At the GGA-PBEsol level, a neutral Te antisite on the Ag site (Te_Ag) (5-fold site) in Ag₃TeS₃ [#11] (supercell size: 28 atoms) shows an avg. 1NN radial relaxation around the defect (+ outward, − inward) of 0.035 angstrom and a greatest distance moved by any host atom of 0.816 angstrom.
According to SevenNet-l3i5 (machine-learned potential), an Au₂RhNb₂(010) slab [#71] (8.0 Å thick film) has a surface energy of 1.55 J/m².
At the r²SCAN level, RuWTa₂ [#225] (remark: doubtful) shows a density of states within about 0.4 eV of the Fermi energy of 0.373 states/eV per atom.
At the r²SCAN level, substitutional Co on the Ge site (Co_Ge) in rutile germanium dioxide [#136] (1/16 substitution) shows a total spin magnetic moment of the cell of 3 μB and a largest local magnetic moment (spin contribution) of 2.234 μB.